First-principles data

## Na4SeSO8 [F222]
PBE results
ΔE_mix vs. Fddd Na₂SO₄ and Fddd Na₂SeO₄: 4.602 meV atom⁻¹